[HISS] alpha-alumina (space group #167), S_O, spin magnetic moments of 1 and 0 μB in charge states +3 and +2, respectively, metastable in charge state +2 (remark: it has rearranged away from the named sites; one charge is never the lowest (negative U); such values missed their lab check): relaxation energy (charge +3, from the geometry of charge +2) = 2.03 eV, relaxation energy (charge +2, from the geometry of charge +3) = 2.97 eV
[transition-state theory on RPBE] single Cu adatom at an A step (with a square microfacet) of fcc Co(111) (remark: the same calculation in r2SCAN+rVV10 missed its lab check on barriers): rate per path of hopping along the step's foot (25 °C) = 1.8e+08 s⁻¹, rate per path of hopping along the step's foot (100 °C) = 1.3e+09 s⁻¹, rate per path of hopping along the step's foot (250 °C) = 1.3e+10 s⁻¹, rate per path of hopping along the step's foot (400 °C) = 4.4e+10 s⁻¹
[r2SCAN ΔSCF] InGaZnO4 (space group P2/m), Al on Zn's site next to a vacancy of Zn, Ga and Zn ordered in rows, charge -1, atom: O with 3 In at 2.09 to 2.10 Å, 2.0 Å from the defect (remark: such values missed their lab check): core-level O 1s binding-energy shift (relative to the same site in the perfect crystal) = -1.17 eV, core-level O 1s binding-energy shift (relative to the mean over O's sites in the perfect crystal) = -1.40 eV, initial-state part of the O 1s shift (relative to the same site in the perfect crystal) = -1.11 eV, final-state (screening) part of the O 1s shift (relative to the same site in the perfect crystal) = -0.06 eV
[DLPNO-CCSD(T)/CBS//B3LYP-D4 plus ωB97M-V/SMD solvation] Ge–F bond cleavage in [GeF4-F]⁻ by OH⁻ in aqueous solution, 3 extra explicit H2O, [etchant] = 1 M, associative pathway (remark: this method missed its lab check; the change with temperature is unreliable; continuum solvation is poor at so high a charge): log10 of the Eyring rate per bond in s⁻¹ (80 °C, 1 mol/L of etchant) = 4.6
[transition-state theory on HSE06//r2SCAN+rVV10 with r2SCAN+rVV10's prefactor] single Cu atom adsorbed on clean GaAs(110) (remark: the same calculation in r2SCAN+rVV10 missed its lab check on barriers; the adatom is metastable, as it's lower once it enters or rearranges the surface): rate per path of hopping in the easiest direction (25 °C) = 3.5e+10 s⁻¹, rate per path of hopping in the easiest direction (100 °C) = 8.1e+10 s⁻¹
[optB88-vdW//rev-vdW-DF2] AlH3I* dissociation to AlH3* + I* at the (111) surface of copper (remark: this method puts whole depositions too far uphill; a bond is so stretched that an adsorbate may be little more than its pieces): reaction energy (each species adsorbed separately) = -0.17 eV
[harmonic transition-state theory on rev-vdW-DF2] reaction WCl* + H* → W* + HCl* on W(110) (remark: this method missed its lab check on barriers; only an estimate, as no saddle converged): log10 of the forward rate constant in s⁻¹ (200 °C, per site at unit coverages) = -11.0, log10 of the forward rate constant in s⁻¹ (300 °C, per site at unit coverages) = -6.4, log10 of the forward rate constant in s⁻¹ (400 °C, per site at unit coverages) = -3.4, log10 of the backward rate constant in s⁻¹ (300 °C, per site at unit coverages) = 13.1
[PBE0-D3(BJ)//ωB97X-D3(BJ)] the gas-phase dissociative ionization e⁻ + SnF3I → SnF3 + I⁺ + 2 e⁻ (remark: not checked against measurements): thermochemical threshold energy at 0 K = 12.83 eV
[HSE06] one added water molecule (whole or as two hydroxyls) in amorphous In-Ga-Zn oxide (In:Ga:Zn = 5:1:3), at a site beside a void where it rests at charge 0 as two hydroxyls, with O bonded to In at 2.11 Å, Zn at 2.12 Å, In at 2.28 Å, and O bonded to Zn at 2.13 Å, In at 2.28 Å, Zn at 2.37 Å, Zn at 2.50 Å, Fermi level at the conduction band minimum, against water vapour (remark: a learned potential made the glass; not checked against measurements, and a related check on crystals missed; without dispersion; one site in one model): formation energy (charge 0) = -1.40 eV
[one-shot HSE06 on r2SCAN+rVV10 orbitals and geometries] M-phase (P21/c) Hf0.5Zr0.5O2 (110) film with 8 layers of metal ions and vacuum on both sides, Hf planes alternating with Zr planes, H2O coverage: 3 per 38 Å² cell on each face (remark: this method missed its lab check; sensitive to the arrangement of H; the k-mesh can miss a band edge): ionisation energy (from the bulk band edge, face with the higher vacuum level) = 6.96 eV, ionisation energy (from the bulk band edge, face with the lower vacuum level) = 6.85 eV
[optB88-vdW//rev-vdW-DF2] Ir(CH2CHCH2)(CO)3* + O* → Ir(CH2CCH2)(CO)3* + OH* step on the (211) surface of Ir (remark: this method puts whole depositions too far uphill): reaction energy (each species adsorbed separately) = -0.84 eV
[ωB97M-V/SMD//B3LYP-D4] aqueous cleavage of the Si-N bond of Si(OPO(OH)2)(OH)2-NHSiH3 (a cluster model of nitride in phosphoric acid) by HF2⁻, 3 extra explicit H2O, [etchant] = 1 M, associative pathway (remark: this method missed its lab check): electronic energy of the product complex relative to the separated reactants = -146.1 kJ/mol
[r2SCAN+rVV10] methylated amorphous SiO2 with 2.8 Si-CH3/nm² and 1.4 OH/nm² (model of SiOCH), inhibitor layer of aniline (bound by aniline → C6H6N* + H*, opening a bond of the surface), 1.45 nm² supercell (remark: this method missed its lab check on layers' densities and losses; one patch of a glass that a learned potential made; sensitive to the site; the slab may have a lower form; this layer may not form): reaction energy per added molecule (from 0 to 0.7 per nm²) = -0.95 eV, reaction energy per added molecule (from 0.7 to 1.4 per nm²) = -0.64 eV, reaction energy per added molecule (from 1.4 to 2.1 per nm²) = -0.42 eV, reaction energy per added molecule (from 2.1 to 2.8 per nm²) = -0.14 eV, reaction energy per added molecule (from 2.8 to 3.4 per nm²) = -0.33 eV, reaction energy per added molecule (from 3.4 to 4.1 per nm²) = -0.22 eV
[B2GP-PLYP-D3(BJ)//ωB97X-D3(BJ)] gas-phase EI fragmentation HfClBr2 + e⁻ → [HfBr2]⁺ + Cl + 2e⁻ (remark: not checked against measurements): thermochemical threshold energy at 0 K = 12.53 eV
[TASK on r2SCAN geometries] hexagonal ZnO (P63mc) with Ti substituting for 6.25% of the Zn atoms (2.6×10²¹ cm⁻³), neutral dopants arranged periodically, fixed undoped r2SCAN cell, without spin-orbit interaction (remark: not checked against measurements; one dopant per cell can't show mixed charge states; dopant states pin the Fermi level, so the carrier count is an estimate): number of free electrons per dopant = 0.79
[DD-RSH-CAM] wurtzite beryllium oxide, As_Be (remark: the host's gap may be too wide): transition level above valence band (-1/-3) = 8.45 eV, transition level below conduction band (-1/-3) = 3.22 eV
[transition-state theory on r2SCAN+rVV10] clean (100) surface of TiN, bis(ethylcyclopentadienyl)ruthenium adsorbed on a full inhibitor layer of bis(dimethylamino)dimethylsilane (bound by SiMe2(NMe2)2 → SiC4H12N* + C2H6N*; 1.1 per nm²), less one molecule per cell,, 1.78 nm² supercell (remark: not checked against measurements; with estimated vibrations): Arrhenius activation energy of molecular desorption (250 °C) = 1.02 eV, log10 of the prefactor of molecular desorption in s⁻¹ (250 °C) = 18.2, log10 of the rate constant of molecular desorption in s⁻¹ (150 °C) = 6.1, log10 of the rate constant of molecular desorption in s⁻¹ (250 °C) = 8.4, log10 of the rate constant of molecular desorption in s⁻¹ (350 °C) = 10.0
[transition-state theory on r2SCAN+rVV10] β-ZrF4(100) with one extra ZrF4 unit, ligand transfer F* + HCl → Cl* + HF, which hands Cl to the added Zr atom (originally bonded to 6 F), 1.54 nm² surface cell (remark: this method missed its lab check on barriers; the products lie above the transition state; the saddle may be that of another motion): log10 of the rate of crossing the barrier in s⁻¹ (from the gas at 1 Torr, per free site, 350 °C) = 4.4, log10 of the rate constant of crossing the barrier in s⁻¹ (from the adsorbed state, 150 °C) = 10.0, log10 of the rate constant of crossing the barrier in s⁻¹ (from the adsorbed state, 250 °C) = 10.5, log10 of the rate constant of crossing the barrier in s⁻¹ (from the adsorbed state, 350 °C) = 10.8
[RPBE on r2SCAN geometries] CuAl2 (space group I4/mcm), Cr migration by the vacancy mechanism, on Al's site, paired with a vacancy of Al (remark: not checked against measurements; an upper bound; activation energies built on it missed their lab check): migration barrier (within the (110) plane) = 0.99 eV, upper bound on the migration barrier (in all three dimensions) = 1.51 eV, top of the highest hop in which the guest moves (above the lowest guest-vacancy pair) = 0.91 eV
[ωB97M-V/C-PCM//B3LYP-D4] Ge–H bond rupture by H2O attack on the Ge model cluster Ge(GeH3)(OH)2–H in liquid water, 3 additional explicit water molecules, pure water, associative mechanism (remark: this method missed its lab check): Gibbs energy of the reactant complex relative to the separated reactants (25 °C) = 8.6 kJ/mol, Gibbs energy of the intermediate relative to the separated reactants (adduct, 25 °C) = 100.7 kJ/mol, Gibbs energy of the second transition state relative to the separated reactants (Ge-H breaks and H transfer, 25 °C) = 144.2 kJ/mol, Gibbs energy of the product complex relative to the separated reactants (25 °C) = -9.2 kJ/mol
[r2SCAN] V_O+2F near the interface of a-SiO2 on a-InGaZnO4 (model 2), depth in a-InGaZnO4 = 0.5 Å, relative to interface 2 (remark: one site in one model; the defect moves or rebonds away from this site; a lower structure may be missing; not checked against measurements): passivation reaction energy (negative if exothermic) exchanging atoms with F2 molecules (Fermi level at mid-gap of amorphous InGaZnO4) = -5.90 eV, passivation reaction energy (negative if exothermic) from 2 HF, releasing H2 (Fermi level at mid-gap of amorphous InGaZnO4) = -0.26 eV
[RPBE//r2SCAN+rVV10] Si(100)-(2×1), with one F on each dimer atom, etch step (*Si)2(*SiF)Si• + CH3Cl(g) → (*Si)2(*SiF)SiCl + CH3(g) (the dangling bond taking Cl from CH3Cl), 1.18 nm² cell (remark: not checked against measurements): adsorption energy before reaction (negative if bound) = 0.22 eV, reaction energy (from the separated reactants to the separated products) = -0.18 eV, reaction energy (from the separated reactants to the adsorbed products, before desorption) = -0.14 eV, desorption energy of the gaseous product = -0.04 eV
[LAK on r2SCAN geometries] bulk Ge (Fd-3m) containing P_Ge defects at a site fraction of 0.781% (3.4×10²⁰ cm⁻³), neutral dopants on a regular lattice, r2SCAN cell of the dopant-free crystal, SOC off, L valley used for the CBM (remark: the same calculation in HSE06 missed its lab check; the Fermi level is uncertain; the sampled k-points may miss some valleys): Fermi level above the valence band edge = 0.970 eV, rise of the absorption edge = 0.206 eV
[ωB97M-V//ωB97X-D3(BJ)] cleavage of the ScO–F bond in gas-phase ScOF (remark: not checked against measurements): bond dissociation energy at 0 K = 6.09 eV